Calculated properties

Ca2SnGeSe4 (space group P2/m), -2.25% biaxial strain in the (001) plane by r2SCAN meta-GGA (remark: without LO-TO splitting) => highest phonon wavenumber at q = 0 (without LO–TO splitting) 228 cm⁻¹
hexagonal Lu (space group No. 194), +1% biaxial strain in the (11-20) plane by r2SCAN meta-GGA (remark: without LO-TO splitting) => highest phonon wavenumber at q = 0 (without LO–TO splitting) 123 cm⁻¹
tetragonal EuLa₂Ga₃ (space group No. 123) by PET-OMat-S (machine-learned potential) (remark: without LO-TO splitting) => highest phonon wavenumber at q = 0 (without LO–TO splitting) 119 cm⁻¹
orthorhombic Bi₂SO₆ (space group No. 68) by GGA-PBEsol (remark: without LO-TO splitting) => highest phonon wavenumber at q = 0 (without LO–TO splitting) 1096 cm⁻¹